Computed values

compound	case	method	remark	result
amorphous In-Ga-Zn oxide (In:Ga:Zn = 1:4:1)	O atom (bonded to 2 In, 1 Ga and 1 Zn at 2.00 to 2.32 Å), defect-free, quenched sample 7	r2SCAN with semicore states	such values missed their lab check; a learned potential made the glass; the sign means little, as η is near 1	nuclear quadrupole coupling constant C_Q of ¹⁷O -2.91 MHz
amorphous indium zinc oxide with an atomic In:Zn ratio of 1:2	O atom (bonded to 2 In and 2 Zn; 3.08 Å from the defect) at interstitial H (charge -1; as H on metal; nearest metals Zn at 1.6 Å, In at 2.2 Å, Zn at 2.4 Å, Zn at 3.1 Å and In at 3.3 Å)	LAK on r2SCAN geometries	such values missed their lab check; a learned potential made the glass; usually not the lowest form at this charge	nuclear quadrupole coupling constant C_Q of ¹⁷O 0.91 MHz
In2O3 in the amorphous phase	O atom (bonded to 4 In; 3.41 Å from the defect) at an O vacancy holding two H (charge 0; as two H on metals; the missing O was bonded to 3 In; nearest metals In at 2.2 Å, In at 2.3 Å, In at 2.4 Å, In at 3.2 Å and In at 3.2 Å)	HSE06 on r2SCAN geometries	such values missed their lab check; a learned potential made the glass	nuclear quadrupole coupling constant C_Q of ¹⁷O -3.18 MHz
amorphous In-Ga-Zn-O (In:Ga:Zn = 5:1:6)	O atom (bonded to 2 In and 2 Zn; 3.15 Å from the defect) at an O vacancy (charge +2; the missing O was bonded to 4 Zn; nearest metals Zn at 2.0 Å, Zn at 2.1 Å, Zn at 2.1 Å, Zn at 2.3 Å and Ga at 3.3 Å)	HSE06 on r2SCAN geometries	such values missed their lab check; a learned potential made the glass	nuclear quadrupole coupling constant C_Q of ¹⁷O -1.88 MHz
amorphous In-Ga-Zn-O (In:Ga:Zn = 10:1:1)	O atom (bonded to 3 In; 3.29 Å from the defect) at an O vacancy (charge 0; the missing O was bonded to 4 In; nearest metals In at 1.7 Å, In at 2.0 Å, In at 2.5 Å, In at 2.9 Å and Zn at 3.7 Å)	r2SCAN meta-GGA	such values missed their lab check; a learned potential made the glass; the sign means little, as η is near 1	nuclear quadrupole coupling constant C_Q of ¹⁷O 2.66 MHz; electric field gradient asymmetry parameter 0.96
amorphous In-Ga-Zn oxide (In:Ga:Zn = 3:1:1)	O atom (bonded to 4 In at 2.09 to 2.29 Å), defect-free, quenched sample 8	LAK on r2SCAN geometries	such values missed their lab check; a learned potential made the glass	nuclear quadrupole coupling constant C_Q of ¹⁷O 2.88 MHz
amorphous In-Ga-Zn-O (In:Ga:Zn = 1:3:2)	O atom (bonded to 2 Ga and 1 Zn; 3.95 Å from the defect) at interstitial H (charge +1; as a hydroxyl; nearest metals Zn at 2.3 Å, Ga at 2.3 Å, Zn at 2.8 Å, Ga at 2.9 Å and Ga at 3.0 Å)	LAK on r2SCAN geometries	such values missed their lab check; a learned potential made the glass; includes a lasting rearrangement of the glass	nuclear quadrupole coupling constant C_Q of ¹⁷O -3.37 MHz
amorphous In-Ga-Zn-O (In:Ga:Zn = 2:1:3)	O atom (bonded to 1 In and 3 Zn; 3.28 Å from the defect) at an O vacancy holding one H (charge -1; as H on metal; the missing O was bonded to 1 In and 3 Zn; nearest metals In at 1.6 Å, Zn at 2.0 Å, Zn at 2.0 Å, Zn at 2.2 Å and Zn at 3.1 Å)	r2SCAN meta-GGA	such values missed their lab check; a learned potential made the glass; it may ionize in a larger cell; metals trap two of the electrons, and in HSE06 such forms are almost never as stable as charge +1	nuclear quadrupole coupling constant C_Q of ¹⁷O 0.89 MHz; electric field gradient asymmetry parameter 0.43
amorphous indium zinc oxide with an atomic In:Zn ratio of 2:1	O atom (bonded to 4 In; 3.24 Å from the defect) at interstitial H (charge -1; as H on metal; nearest metals Zn at 1.7 Å, In at 1.9 Å, Zn at 2.8 Å, Zn at 3.0 Å and Zn at 3.4 Å)	LAK on r2SCAN geometries	such values missed their lab check; a learned potential made the glass; usually not the lowest form at this charge; includes a lasting rearrangement of the glass	nuclear quadrupole coupling constant C_Q of ¹⁷O 1.75 MHz
amorphous In-Ga-Zn oxide (In:Ga:Zn = 2:1:2)	O atom (bonded to 2 In, 1 Ga and 1 Zn; 3.25 Å from the defect) at interstitial H (charge -1; as H on metal; nearest metals Zn at 1.6 Å, In at 1.9 Å, Ga at 3.4 Å, Zn at 3.5 Å and Zn at 3.5 Å)	r2SCAN meta-GGA	such values missed their lab check; a learned potential made the glass; usually not the lowest form at this charge	nuclear quadrupole coupling constant C_Q of ¹⁷O -1.99 MHz; electric field gradient asymmetry parameter 0.45
amorphous indium zinc oxide with an atomic In:Zn ratio of 5:1	O atom (bonded to 3 In; to 3 In and 1 Zn without the defect; 3.06 Å from the defect) at interstitial H (charge -1; as H on metal; nearest metals In at 1.9 Å, In at 2.0 Å, Zn at 2.7 Å, In at 2.9 Å and In at 3.5 Å)	r2SCAN meta-GGA	such values missed their lab check; a learned potential made the glass; usually not the lowest form at this charge; includes a lasting rearrangement of the glass	nuclear quadrupole coupling constant C_Q of ¹⁷O 5.51 MHz; electric field gradient asymmetry parameter 0.17
amorphous In-Ga-Zn-O (In:Ga:Zn = 3:2:1)	O atom (bonded to 2 In and 1 Ga; 2.99 Å from the defect) at an O vacancy holding one H (charge -1; as H on metal; the missing O was bonded to 2 In, 1 Ga and 1 Zn; nearest metals Zn at 1.8 Å, Ga at 2.0 Å, In at 2.2 Å, In at 2.6 Å and In at 3.3 Å)	r2SCAN meta-GGA	such values missed their lab check; a learned potential made the glass; it may ionize in a larger cell; metals trap two of the electrons, and in HSE06 such forms are almost never as stable as charge +1; includes a lasting rearrangement of the glass	nuclear quadrupole coupling constant C_Q of ¹⁷O 4.78 MHz; electric field gradient asymmetry parameter 0.70
amorphous Ga-Zn oxide (Ga:Zn = 1:1)	O atom (neighbours Ga at 1.75 Å (which has 3 O), Zn at 1.89 Å (4 O), Zn at 1.91 Å (4 O); 3.47 Å from the defect) at an O vacancy (charge +2; the missing O was bonded to 2 Ga and 1 Zn; nearest metals Zn at 2.0 Å, Ga at 2.2 Å, Ga at 2.9 Å, Zn at 3.3 Å and Ga at 3.5 Å)	LAK on r2SCAN geometries	such values missed their lab check; a learned potential made the glass; the sign means little, as η is near 1	nuclear quadrupole coupling constant C_Q of ¹⁷O -4.92 MHz; electric field gradient asymmetry parameter 0.92
amorphous indium gallium oxide with an atomic In:Ga ratio of 3:1	O atom (bonded to 3 In; 2.72 Å from the defect) at interstitial H (charge -1; as H on metal; nearest metals In at 1.9 Å, In at 1.9 Å, In at 2.4 Å, In at 3.1 Å and In at 3.2 Å)	r2SCAN meta-GGA	such values missed their lab check; a learned potential made the glass; usually not the lowest form at this charge	nuclear quadrupole coupling constant C_Q of ¹⁷O 6.14 MHz; electric field gradient asymmetry parameter 0.52
amorphous In-Ga-Zn-O (In:Ga:Zn = 4:1:1)	O atom (bonded to 4 In at 2.06 to 2.32 Å), defect-free quenched configuration #5	LAK on r2SCAN geometries	such values missed their lab check; a learned potential made the glass; the sign means little, as η is near 1	nuclear quadrupole coupling constant C_Q of ¹⁷O 2.02 MHz
amorphous indium gallium oxide with an atomic In:Ga ratio of 2:1	O atom (bonded to 2 In and 2 Ga; 3.15 Å from the defect) at an O vacancy (charge 0; the missing O was bonded to 2 In and 1 Ga; nearest metals Ga at 1.5 Å, In at 1.9 Å, In at 2.4 Å, In at 3.2 Å and Ga at 3.3 Å)	r2SCAN meta-GGA	such values missed their lab check; a learned potential made the glass	nuclear quadrupole coupling constant C_Q of ¹⁷O 4.84 MHz; electric field gradient asymmetry parameter 0.74